Computed values

At the DD-PBE0 on HSE06 geometries level, a defect pair of a substitutional S impurity at the O site and a substitutional Mg impurity at the Ga site in beta-gallia (charge 0, spin 1/2, on the O site with 3 Ga at a mean 1.91 Å and the Ga site with 6 O at a mean 2.00 Å, about C1 symmetry, nucleus: Ga with 6 O at 1.92 to 2.07 Å, 3.19 Å from the atom with the most spin) (remark: this charge is never the stable one) shows a ⁶⁹Ga quadrupole coupling constant of 10.0 MHz and a spin-up minus spin-down electron count in the atom's Voronoi cell of -0.003 electrons. At the HSE06//r²SCAN+rVV10 level, the reaction HF(g) → HF(surface, split or whole) on bare m-ZrO2(001) + 16.8 HF(ads)/nm² in a rearranged geometry (cell area 1.07 nm²) (remark: not checked against measurements; a rebuilt layer, which a real surface needn't reach) shows a mean reaction energy between zero coverage and this coverage of -1.27 eV and a mean reaction energy between 11.2 nm⁻² and this coverage of -0.92 eV. At the ωB97M-V/SMD//B3LYP-D4 level, the first transition state in the aqueous cleavage of the Si-N bond of Si(NH2)2-NH in the ring Si(NH2)2NH(SiH2NH)3 (a cluster model of silicon nitride) by water (3 further explicit waters, in pure water, associative path; at this point: Si-O forms) shows a bond order (Wiberg) of the Si–N linkage to the departing fragment of 0.73, an IAO atomic charge at the Si centre of 1.73 e, an intrinsic atomic orbital (IAO) charge of the departing nitrogen of -1.19 e and a Wiberg bond index of the forming Si–O bond of 0.15. According to rev-vdW-DF2//r²SCAN+rVV10, initially clean Al(100) after adsorption of 6.3 I atoms per nm² (cell area 1.27 nm²) (remark: a rebuilt layer, which a real surface needn't reach; r2SCAN+rVV10 missed its lab check on level shifts) has an E_vac − EF of 5.24 eV and a work-function difference, modified minus unmodified surface of 0.80 eV. At the r2SCAN level, a single Ag impurity atom in fluorosilicate glass (FSG) (SiOF) with 7% F (in the -1 charge state, mean over the most stable site of each cell) (remark: this method missed its lab check; the glass is a bond-switching model) shows a separation of the silver atom from its closest neighbor of 2.54 angstrom. According to HSE06 on r²SCAN geometries, rutile GeO2 (P42/mnm) with Mo on 6.25% of the Ge sites (2.2×10²¹ cm⁻³) (periodic array of neutral dopants, at the undoped r2SCAN lattice, no spin-orbit coupling) (remark: not checked against measurements) has an energy shift of the top of the valence band on doping, with the cores of the host atoms lined up of -0.021 eV, a spectral weight PKm(k) of the valence band edge state of 99 %, a fraction of the valence band edge state on molybdenum of 0.1 %, an exchange splitting of the valence band maximum (minority minus majority spin) of 0.020 eV, a ΔEC on doping (host-core aligned) of 0.282 eV and an unfolded spectral weight of the conduction band minimum of 91 %. At the PBEsol on r²SCAN geometries level, vacancy-assisted Na migration in zirconium disilicide (ZrSi2) in Cmcm (on Si's site, paired with a Si vacancy, axes c < a < b) (remark: not checked against measurements) shows a binding energy of the solute–vacancy pair (positive values mean binding) of -0.09 eV. According to r2SCAN, Mg_Mo at the (112)[1-10] symmetric tilt grain boundary in C11b MoSi2 (one solute per 0.82 nm² of GB, occupying the Mo site that is most compressed) (remark: not checked against measurements) has an E_seg vs. substitutional solute in bulk MoSi2 (E_seg < 0: segregation favored) of -0.32 eV.